First-principles data

Task: estimate the rev-vdW-DF2 result for CHCCHCHCCH2C on Ir(100) (remark: this method missed its lab check).
Answer: ΔE_form (ref. CH4(g) and H2(g)) 5.04 eV

Q: What does RPBE//rev-vdW-DF2 give for CH2OH on CO-precovered Mo(110) (12.5 CO/nm²) (A = 1.12 nm²) (remark: the same calculation in rev-vdW-DF2 missed its lab check on clean surfaces)?
A: The formation energy relative to CH4(g), H2O(g) and H2(g) is 3.34 eV and the coverage-induced change in adsorption energy from the clean surface (positive if weaker) is 2.01 eV.

Q: What does DFT-r2SCAN give for SiO2/Si(111) interface with a nearby oxygen vacancy (2.4 Å into a-SiO2 from interface 1, 2 Si neighbors (E_F = E_VBM of Si, μ set by O2 molecules)) (remark: one site in one model; the carrier is trapped on other atoms nearby; its rebonding leaves an atom further out short of a bond; not checked against measurements)?
A: The E^f (q = +1) is 6.43 eV.

Task: estimate the optB88-vdW//rev-vdW-DF2 result for CCCHCCF2 on Al/Cu-terminated θ-CuAl2(101) (remark: the same calculation in rev-vdW-DF2 missed its lab check).
Answer: formation energy relative to CH4(g), HF(g) and H2(g) 8.34 eV

Q: What does optB88-vdW//rev-vdW-DF2 give for CF2C(O)CC(CF2)O adsorbed on Al/Cu-terminated η2-CuAl(001) (axes b < c < a) (remark: the same calculation in rev-vdW-DF2 missed its lab check)?
A: The formation energy w.r.t. H2O(g) + CH4(g) + HF(g) + H2(g) is 7.75 eV.

Q: What does rev-vdW-DF2 give for CH3C(CH3)NCCH3 adsorbate on Ni2Al3(10-11), Al-terminated (remark: this method missed its lab check)?
A: The formation energy relative to CH4(g), NH3(g) and H2(g) is 3.56 eV.

Task: estimate the DFT-r2SCAN result for In on Si's site near the interface of amorphous SiO2 on amorphous InGaZnO4 (5.8 Å into the amorphous SiO2 from interface 2, at a site bonded to 4 O, Fermi level at the VBM of amorphous InGaZnO4, against tetragonal In and Si) (remark: one site in one model; not checked against measurements).
Answer: E^f (q = 0) 7.41 eV and E^f (q = -1) 7.64 eV

Task: estimate the DFT-r2SCAN result for near-interface Zn_Al in an a-Al2O3/a-InGa3Zn2O8 stack (1.3 Å into the amorphous Al2O3 from interface 2, at a site bonded to 4 O, Fermi level at the VBM of amorphous InGa3Zn2O8, against hcp Zn and fcc Al) (remark: one site in one model; a charge may be bound only by the small cell; not checked against measurements).
Answer: E^f (q = 0) 5.96 eV

Task: estimate the DFT-r2SCAN result for interstitial H near the interface of GeO2 on Ge(110) (2.4 Å into the Ge from interface 2, bonded to 2 Ge at charge +1, bonded to 1 Ge at charge -1, Fermi level at the VBM of Ge, against H2 molecules) (remark: one site in one model; not checked against measurements).
Answer: E^f (q = +1) 1.15 eV, E^f (q = 0) 1.65 eV and E^f (q = -1) 1.68 eV

Task: estimate the HSE06 (relaxed in HSE06) result for F_O in amorphous In-Ga-Zn-O (In:Ga:Zn = 2:3:1) (on a fourfold O site with Ga (1.86, 2.06 Å) and In (2.20, 2.23 Å) neighbors in the pristine host, Fermi energy at the conduction band edge, with respect to ½F2 and ½O2) (remark: a learned potential made the glass; not checked against measurements; one site in one model).
Answer: defect formation energy E^f[X^q] for q = +1 0.03 eV

Task: estimate the DFT-r2SCAN result for interstitial F in amorphous In-Ga-Zn-O with an In:Ga:Zn atomic ratio of 3:1:2 (site where it relaxes to a fluoride ion in the -1 charge state, d(F–In) = 2.27, 2.28, 2.44 Å, E_F = E_C, μ_F = ½E(F2)) (remark: a learned potential made the glass; not checked against measurements; one site in one model; includes a lasting rearrangement of the glass).
Answer: defect formation energy E^f[X^q] for q = -1 -2.93 eV

Q: What does HISS give for an H interstitial near the HfO2/GaN(0001) interface (0.1 Å into the GaN from interface 2, the N face, (000-1), of GaN against HfO2, bonded to 1 N at charge +1, bonded to 3 Hf at charge -1, Fermi level at the VBM of GaN, against H2 molecules) (remark: one site in one model; the H stays a proton, with its electrons on the stack's own atoms; not checked against measurements)?
A: The E^f (q = 0) is 1.12 eV.

Task: estimate the r2SCAN+rVV10//rev-vdW-DF2 result for C2H5 adsorbed on Ru(0001) with an O precoverage of 9.8 nm⁻² (A = 1.02 nm²) (remark: the same calculation in rev-vdW-DF2 missed its lab check on clean surfaces; the layer rearranges into a higher form than its reference, and a lower one may exist).
Answer: ΔE_form (ref. CH4(g) and H2(g)) 1.18 eV and coverage-induced change in adsorption energy from the clean surface (positive if weaker) 0.46 eV

Task: estimate the DFT-r2SCAN result for C occupying one Si site near the interface between (11-20)-oriented 4H-SiC and its SiO2 overlayer (2.0 Å into the amorphous SiO2 from interface 2, at a site bonded to 1 C + 3 O, Fermi level at the VBM of 4H-SiC, against graphite and Si) (remark: one site in one model; includes a wider rearrangement of the stack; its depth differs with its charge; not checked against measurements).
Answer: E^f (q = +2) 6.70 eV

Task: estimate the rev-vdW-DF2 result for SiH3SiH2SiH2* on CoSi2(111) (Si-terminated) with 9.0 Cl per nm² pre-adsorbed (A = 1.12 nm²) (remark: this method missed its lab check on clean surfaces; the surface itself rearranges; the layer rearranges into a higher form than its reference, and a lower one may exist; may include a further rebuilding of the surface).
Answer: ΔE_form (ref. SiH4(g) and H2(g)) 0.42 eV

Q: What does RPBE//rev-vdW-DF2 give for CoCl adsorbed on Co/Si-terminated CoSi(100) precovered with 20.5 Co per nm² (1.17 nm² cell) (remark: the same calculation in rev-vdW-DF2 missed its lab check on clean surfaces)?
A: The E_form (ref. Co(s), HCl(g), H2(g)) is -0.87 eV and the coverage-induced change in adsorption energy from the clean surface (positive if weaker) is -0.28 eV.

Q: What does DFT-HSE06 give for oxygen vacancy in amorphous mixed In–Si oxide, metal ratio In:Si = 14:1 (average over sites, Fermi energy at the conduction band bottom, with respect to ½O2) (remark: a learned potential made the glass; not checked against measurements; some of its traps are shallow in r2SCAN, and may ionise in a larger cell)?
A: The defect formation energy E^f[X^q] for q = 0 is 3.37 eV.

Task: estimate the r2SCAN+rVV10//rev-vdW-DF2 result for SiCl3 adsorbed on the Si/Ti-terminated Ti5Si3(0001) surface (remark: the same calculation in rev-vdW-DF2 missed its lab check; run without spin, with rev-vdW-DF2's change with spin added; the program warned about an electronic state).
Answer: formation energy relative to HCl(g), SiH4(g) and H2(g) -5.30 eV

Task: estimate the rev-vdW-DF2 result for Ru(acac) adsorbed on Al/Ru-terminated RuAl(110) (acac: acetylacetonate) (remark: this method missed its lab check).
Answer: formation energy relative to Ru(s), CH4(g), H2O(g) and H2(g) 4.94 eV

Q: What does HSE06 (relaxed in HSE06) give for an O vacancy in amorphous Sn-Zn oxide (Sn:Zn = 1:2) (mean over sites, Fermi level at the conduction band minimum, against ½O2) (remark: a learned potential made the glass; not checked against measurements; some of its traps are shallow in r2SCAN, and may ionise in a larger cell)?
A: The defect formation energy E^f[X^q] for q = 0 is 3.17 eV.

Task: estimate the DFT-r2SCAN result for an O vacancy near the interface of Al2SiO5 on GaN(0001) (3.3 Å into the amorphous Al2SiO5 from interface 1, the Ga face, (0001), of GaN against Al2SiO5, at a site bonded to 2 Al + 1 Si, Fermi level at the VBM of GaN, against O2 molecules) (remark: one site in one model; includes a wider rearrangement of the stack; not converged with the cell's size; a lower structure may be missing; not checked against measurements).
Answer: E^f (q = +2) 1.38 eV

Task: estimate the HISS result for a near-interface V_Ga for SiO2 on polar-face Al0.25Ga0.75N (3.9 Å into the Al0.25Ga0.75N from interface 2, the N face, (000-1), of Al0.25Ga0.75N against SiO2, at a site bonded to 4 N, Fermi level at the VBM of Al0.25Ga0.75N, against α-Ga) (remark: one site in one model; the defect moves or rebonds away from this site; a hybrid's energy for a metal is a doubtful reference; not checked against measurements).
Answer: E^f (q = +2) 4.69 eV

Task: estimate the rev-vdW-DF2 result for CH3CCH2N(CH3)CH3 adsorbate on NiAl(100), Al-terminated (remark: this method missed its lab check).
Answer: formation energy relative to CH4(g), NH3(g) and H2(g) 2.82 eV

Q: What does DFT-HSE06 give for interstitial hydrogen near the interface between Si3N4 and Si(001) (interface 1, depth 0.4 Å (a-Si3N4), coordinated by 1 N at charge +1 and by 1 Si at charge -1, E_F = Si VBM, H2 reference molecules) (remark: one site in one model; its rebonding leaves an atom further out short of a bond; not checked against measurements)?
A: The E^f (q = 0) is 1.34 eV.